DFT results

## C22H22MnN8O6S2 in P-1
r2SCAN+rVV10 results
elastic stiffness C45: 0.5 GPa
elastic stiffness C46: 1.4 GPa
elastic stiffness C56: -1.5 GPa

## Pt2Pd6Mo in C2/m, no. 12
r²SCAN results
elastic stiffness C46: 0.9 GPa

## KVO2(SeO4)·3H2O in P2_1, no. 4
r²SCAN results
elastic stiffness C11: 125 GPa
elastic stiffness C12: 11.3 GPa
elastic stiffness C13: 23.7 GPa
elastic stiffness C22: 38.3 GPa
elastic stiffness C23: 18.3 GPa
elastic stiffness C33: 41.2 GPa

## LaNi4Si in Cmmm
r²SCAN results
elastic stiffness C44: 46.9 GPa
elastic stiffness C55: 84.6 GPa
elastic stiffness C66: 41.9 GPa

## Ga2V3Ti3 in R32, no. 155
r²SCAN results
elastic stiffness C11: 218 GPa
elastic stiffness C12: 85.3 GPa
elastic stiffness C13: 73.4 GPa
elastic stiffness C33: 215 GPa
elastic stiffness C44: 74.8 GPa
elastic stiffness C14: 9.5 GPa

## Cu3SnP4O16 in Pm, no. 6
r²SCAN results
elastic stiffness C46: 6.3 GPa

## Pt2IrZr in P4/mmm, no. 123
r²SCAN results
elastic stiffness C11: 390 GPa
elastic stiffness C12: 187 GPa
elastic stiffness C13: 195 GPa
elastic stiffness C33: 386 GPa
elastic stiffness C44: 155 GPa
elastic stiffness C66: 142 GPa

## C34H32N4O8Zn2 in P-1, no. 2
r2SCAN+rVV10 results
elastic stiffness C44: 2.8 GPa
elastic stiffness C55: 13.4 GPa
elastic stiffness C66: 11.3 GPa
elastic stiffness C14: 0.5 GPa
elastic stiffness C15: 6.9 GPa
elastic stiffness C16: 3.0 GPa